ScIn2GaN4 [C2/m] by r²SCAN => lattice constant a 10.57 Å, lattice constant b 3.197 Å, lattice constant c 5.544 Å, density 7.197 g/cm³, mean distance to the nearest neighbour 2.214 Å, β of the conventional cell 99.72 °
V5Si [Cmmm], at 4.5 GPa by optPBE-vdW => volume 13 Å³/atom
ordered Ta0.2Nb0.8 [R-3m] by r2SCAN+rVV10 => computed band gap 0.0 eV
Zr2WC2 [R3m] by PET-OMat-S (machine-learned potential) => formation energy -0.6 eV/atom